Computed values

Task: estimate the r2SCAN+U+V result for Li2VCl6 (space group R-3) (element: V).
Answer: mean Hubbard parameter U from r2SCAN linear-response calculations 4.48 eV and average metal–ligand intersite Hubbard V from linear response (r2SCAN) 0.03 eV